With DFT-r2SCAN, we obtain for orthorhombic BaCaTi2O6 (space group Amm2) a calculated min. direct gap of 2.902 eV.